the reaction CH3NH2* → CH3* + NH2* on Mo(110) / harmonic transition-state theory on RPBE//rev-vdW-DF2 (remark: a lower path, on which other bonds change too, may exist; probably too high; only an estimate, as no saddle converged) / log10 of the forward rate coefficient in s⁻¹ at 200 °C: -4.8 / log10 of the forward rate coefficient in s⁻¹ at 300 °C: -1.8 / log10 of the forward rate coefficient in s⁻¹ at 400 °C: 0.3 / log10 of the site-normalized backward rate constant in s⁻¹ at unit coverages, 300 °C: -10.3 / log10 of the reaction probability per gas-surface collision at 300 °C: -13.0
surface reaction cyclo[C(C)CHCHC(CC)CHCH](ads) → cyclo[C(C)CCHC(CC)CHCH](ads) + H(ads) on Ru(0001) / harmonic transition-state theory on rev-vdW-DF2 (remark: this method missed its lab check on barriers) / log10 of the forward rate coefficient in s⁻¹ at 200 °C: 4.7 / log10 of the forward rate coefficient in s⁻¹ at 300 °C: 6.3 / log10 of the forward rate coefficient in s⁻¹ at 400 °C: 7.4 / log10 of the site-normalized backward rate constant in s⁻¹ at unit coverages, 300 °C: 8.1